Calculated properties

Y4ZnGa3 (Pmm2) by r²SCAN+D3(BJ)-ATM => density of states within about 0.4 eV of the Fermi level 0.810 states/eV per atom
Sc3Pd2Ag (P4/mmm) by DFT (PBEsol) => density of states within about 0.4 eV of the Fermi level 0.791 states/eV per atom